Calculated properties

At the r²SCAN+rVV10 level, MgSrBaTe3 [Pnma] shows a density of states effective mass for electrons of 0.43 mₑ, an effective density of states for electrons at T = 300 K of 7.1e+18 cm^-3, an energy difference between the first and second conduction bands of 0.14 eV, a hole effective mass of 1.0 mₑ, a mh* (DOS) of 1.1 mₑ and an effective valence band density of states (300 K) of 2.9e+19 cm^-3.